{"compound": "Ga1 Li3", "space_group": "Fm-3m, cubic", "method": "DFT-HSE06", "remark": "without LO-TO splitting", "highest zone-center phonon frequency [cm⁻¹]": 383}
{"compound": "MgPb3Sn2S6", "space_group": "P3m1", "method": "DFT-PBEsol", "formation energy [eV per atom]": -0.66}
{"compound": "Fe1 Nb1 Ti2 V2", "space_group": "C2/m, monoclinic", "system": "(100)-plane biaxial strain: -1.5%", "method": "r²SCAN+rVV10", "volume [Å³ per atom]": 14.7}
{"compound": "MgGeN2", "space_group": "I-42d", "method": "DFT-PBEsol", "lowest optical phonon at the zone centre (negative if imaginary) [cm⁻¹]": 248.8, "mean electronic relative permittivity": 5.135, "long-wavelength refractive index (mean over directions)": 2.266, "birefringence (extraordinary less ordinary index)": 0.087}
{"compound": "Li2 O4 P1 Tl1", "space_group": "I-42m, tetragonal", "method": "SevenNet-l3i5+D3(BJ) (machine-learned potential)", "formation energy [eV per atom]": -2.06}
{"compound": "Cu1 Ge1 Sb1 Te1", "space_group": "R3m, rhombohedral", "method": "DFT-PBEsol", "elastic constant C13 [GPa]": 35.93, "elastic constant C33 [GPa]": 103.9, "elastic constant C44 [GPa]": 21.40, "Poisson's ratio (Hill average)": 0.334, "longitudinal speed of sound in a polycrystal [km/s]": 3.801, "transverse speed of sound in a polycrystal [km/s]": 1.897}
{"compound": "Ge3 Pb1", "space_group": "R3m, rhombohedral", "system": "at the lattice parameters of SnGe3", "method": "DFT-PBEsol", "remark": "without LO-TO splitting", "highest zone-center phonon frequency [cm⁻¹]": 274}
{"compound": "Be2 S4 Se1 Zn3", "space_group": "I-4m2, tetragonal", "system": "[100]–[001] shear strain: +3.6%", "method": "PET-OMat-S (machine-learned potential)", "energy relative to the unstrained cell [meV/atom]": 3.873, "shear stress [GPa]": 1.883}
{"compound": "Ba1 Br5 Sb1 Sr3", "space_group": "Imm2, orthorhombic", "method": "DFT-r2SCAN", "lattice constant a [Å]": 4.783, "lattice constant b [Å]": 8.676, "lattice constant c [Å]": 18.18, "density [g/cm³]": 4.056, "mean distance to the nearest neighbour [Å]": 3.157, "shortest distance from Sb to its first shell of neighbours [Å]": 3.228}
{"compound": "Ag1 Cu1 Ge1 S2 Te1", "space_group": "Cm, monoclinic", "method": "DFT-r2SCAN", "mean electron effective mass [electron masses]": 0.12}
{"compound": "L10 NiFe", "space_group": "P4/mmm, tetragonal", "method": "DFT-r2SCAN", "remark": "without LO-TO splitting", "highest zone-center phonon frequency [cm⁻¹]": 308}
{"compound": "Ca1 In1 Mg1", "space_group": "P4/nmm, tetragonal", "method": "DFT-r2SCAN", "density of states within about 0.2 eV of the Fermi level [states/eV per atom]": 0.413}
{"compound": "ScAg3As2O8", "space_group": "C2/m", "system": "at 4 GPa", "method": "WC", "computed band gap [eV]": 0.96}
{"compound": "Ga1 Sb4 Y2", "space_group": "P-4m2, tetragonal", "method": "DFT-HSE06", "density of states within about 0.2 eV of the Fermi level [states/eV per atom]": 0.318}
{"compound": "F1 H2 K2 Rb1", "space_group": "I4/mmm, tetragonal", "system": "(001)-plane biaxial strain: +0.75%", "method": "optB88-vdW", "volume [Å³ per atom]": 22.3}
{"compound": "Ba1 Sb2 Sr2", "space_group": "P-3m1, trigonal", "method": "GLLB-SC", "computed smallest direct gap [eV]": 2.870}